Computed values

[HSE06 on r2SCAN geometries] amorphous In-Ga-O with In:Ga = 1:5, metal with the most spin at an O vacancy (charge +1) (remark: not checked against measurements; a learned potential made the glass; this method's Ga and In couplings were 30 to 70% too small in two measured radicals; the isotropic part lacks core polarization; such forms are almost never the stable ones; some sites may ionize in a larger cell; some sites aren't minima in HSE06): isotropic ⁶⁹Ga hyperfine coupling (mean over 21 sites where that is Ga) = 2132 MHz, isotropic ⁶⁹Ga hyperfine coupling (lowest of 21 sites where that is Ga) = 1134 MHz, isotropic ⁶⁹Ga hyperfine coupling (highest of 21 sites where that is Ga) = 4160 MHz, scatter (1σ) of the isotropic ⁶⁹Ga hyperfine coupling (over 21 sites where that is Ga) = 853 MHz, isotropic ⁶⁹Ga hyperfine coupling (mean over the 18 sites where it's bonded to 3 O) = 2210 MHz, isotropic ⁶⁹Ga hyperfine coupling (mean over the 3 sites where it's bonded to 4 O) = 1666 MHz